Computed values

With PET-OMat-S (machine-learned potential), we obtain for scandium orthoniobate (P4̄m2) a V/N of 11.0 A^3/atom.